DFT results

Within evGW0@r2SCAN, C7H3ClN2O2 in P-1 (at 3 GPa) is found to have a computed smallest direct gap of 5.598 eV.